Simulation summary

At the r2SCAN level, a neutral missing nitrogen atom (Va_N) (next to 2 Nb and 4 V) in NbVN2 (Pmm2, no. 25) (32-atom cell, chemical potentials of the pure elements) (remark: doubtful: it includes the strain energy of another functional's geometry) shows an E_f of 4.12 eV.
At the PBE level, a neutral missing oxygen atom (VO) (site 1 of 5) in W3MoO12 (Pmm2, no. 25) (32-atom cell, chemical potentials of the pure elements) shows an E_f of 3.05 eV.
At the LDA level, a neutral missing molybdenum atom (VMo) (site 3 of 3) in WMo3S8 (Pmm2, no. 25) (24-atom cell, chemical potentials of the pure elements) (remark: doubtful: it includes the strain energy of another functional's geometry) shows an E_f of 7.10 eV.
At the SevenNet-0 (machine-learned potential) level, a neutral missing hafnium atom (VHf) in monoclinic hafnium dioxide (P21/c, no. 14) (supercell of 24 atoms, under oxygen-rich conditions) shows an E_f of 5.23 eV.
According to SevenNet-0 (machine-learned potential), a neutral missing oxygen atom (VO) (site 1 of 4) in MgZn5O6 (R3, no. 146) (24-atom cell, chemical potentials of the pure elements) has an E_f of 5.01 eV.
At the WC level, a neutral missing silicon atom (VSi) (site 1 of 2) in LuSi2TaO8 (I-4, no. 82) (24-atom cell, chemical potentials of the pure elements) (remark: doubtful: it includes the strain energy of another functional's geometry) shows an E_f of 12.96 eV.
At the r2SCAN level, a neutral Ni vacancy in perovskite KNiF3 (Pm-3m) (40-atom cell, from the pure elements) (remark: doubtful) shows an E_f of 4.67 eV.
At the PBE level, a neutral missing aluminum atom (VAl) (next to 3 As and 1 P) in Al3PAs2 (P3m1, no. 156) (24-atom cell, chemical potentials of the pure elements) (remark: doubtful) shows an E_f of 3.86 eV.